Computed values

Calculations on Pt<sub>2</sub>TeS<sub>3</sub> (space group P-3m1, trigonal) with r2SCAN+D3(BJ) (remark: doubtful: the cell and its end members may not have kept one structure) yield an energy of mixing ΔE<sub>mix</sub> (reference states: PtS<sub>2</sub> and PtTe<sub>2</sub>, both in space group P-3m1) of 32.32 meV per atom.